Computed values

stannite-type CFTSe was studied in DFT-r2SCAN, where its modulus of the Fe atomic spin moment with SO coupling equals 3.29 Bohr magnetons.
Ta6NbCo6 (space group R-3m) was studied in DFT-r2SCAN, where its modulus of the Co atomic spin moment with SO coupling equals 0.76 Bohr magnetons and its total spin magnetic moment with spin-orbit coupling equals 1.37 μB per formula unit.